{"formula": "Ba-Au-Sn compound BaAuSn3", "sg": "No. 107", "xc": "r2SCAN", "magnetization M [μ_B/atom]": 0.0}
{"formula": "Ga2AgAsTe2", "sg": "No. 119", "xc": "r2SCAN+rVV10", "magnetization M [μ_B/atom]": 0.0}